Calculated properties

According to HISS, SrNi2Ge2(101) [I4/mmm, tetragonal] (15.3 Å thick film) has a calculated electronic band gap of 0.00 eV. As measured, bulk SrNi2Ge2 (ThCr2Si2 type, I4/mmm) has a band gap of 0 eV (a metal, no gap).
According to HSEsol+SOC, IrRhSn [Pnma, orthorhombic] has a calculated electronic band gap of 0.00 eV.
At the HSE06 hybrid DFT level, the (010) surface of SrWO4 [P2/c] (17.3 Å film) shows a calculated electronic band gap of 5.01 eV.
According to HSE06 hybrid DFT, NbCo2Cu(110) [Fm-3m, cubic] (4.1 Å thick film) has a calculated electronic band gap of 0.00 eV.
At the DFT-LDA level, Pt2CuAl [I4/mmm, tetragonal] shows a calculated electronic band gap of 0.00 eV.
According to HSE06 hybrid DFT, TiV5Pt2 [P-4m2, tetragonal] has a calculated electronic band gap of 0.00 eV.
According to HSE03, CaMg5Ga2 [C2/m] has a calculated electronic band gap of 0.00 eV.
According to r2SCAN+rVV10, In4PAsSb2(11-20) [P3m1, trigonal] (11.0 Å thick film) has a calculated electronic band gap of 0.95 eV.
According to HSE03, wolframite-type ScTaO4 [P2/c, monoclinic] has a calculated electronic band gap of 5.57 eV.
At the r2SCAN-L level, TlCdAsBr6 [P312, trigonal] shows a calculated electronic band gap of 2.59 eV.
According to LC-ωPBE, KSn2Se4 [Cm, monoclinic] has a calculated electronic band gap of 6.72 eV.
At the r2SCAN+SOC level, LaCuZnGa2(100) [I-4m2, tetragonal] (8.5 Å thick film) shows a calculated electronic band gap of 0.00 eV.